Simulation summary

We ran HSE06 on an O vacancy with added F near the interface of orthorhombic Hf0.5Zr0.5O2(100) on amorphous SiO2 (0.7 Å into the orthorhombic Hf0.5Zr0.5O2 from interface 1) (remark: one site in one model; this method missed its lab check) and found that its Fermi contact coupling of 91Zr at the atom carrying the most spin, charge state 0 is 106.3 MHz.